DFT-r2SCAN gives Sc₂Cu₆Ge (C2/m, #12) (+3% uniaxial deformation along [100], cell otherwise fixed) a mean density of states in a window of roughly ±0.2 eV centred on EF of 0.513 states/eV per atom and an axial stress under uniaxial loading (tensile positive) of 5.720 GPa.

MS0 gives AuPbBi (P3m1, #156) ((0001) in-plane biaxial strain of +2%) a mean density of states in a window of roughly ±0.2 eV centred on EF of 0.403 states/eV per atom, an average electron speed at the Fermi level of 9.176 10⁵ m/s and a mean in-plane stress (negative in compression) of 1.058 GPa.

DFT-r2SCAN gives Hf₃Ga₂ (P4/mbm, #127) (+3% (001) biaxial strain, out-of-plane dimension fixed) a mean density of states in a window of roughly ±0.2 eV centred on EF of 1.019 states/eV per atom, a strain energy Es of 28.98 meV atom⁻¹ and a mean in-plane stress (negative in compression) of 7.420 GPa.

SG4 predicts that body-centered cubic Mo (uniaxial strain ε = +2.4% along [001]) has a mean density of states in a window of roughly ±0.2 eV centred on EF of 0.619 states/eV per atom, an average electron speed at the Fermi level of 7.885 10⁵ m/s and an axial stress under uniaxial loading (tensile positive) of 9.524 GPa.